Q: What does r²SCAN on r²SCAN+rVV10 geometries give for a slab model of the orthorhombic Pca21 Hf₀.₅Zr₀.₅O₂ (010) surface (free-standing, 6 cation layers) (polar axis c, Hf and Zr in alternate planes, 2×1 cell, bare, doped with 1 Sr for Hf and 1 O vacancy per 53 Å² cell, dopants in the middle layers) (remark: not checked against measurements; includes a lasting rearrangement of the host; includes a rearrangement of a face)?
A: The solution energy (taking up rock-salt SrO and giving off monoclinic HfO2) is -0.017 eV per Sr and the magnitude of the change on doping in the vacuum-level step is 1.29 eV.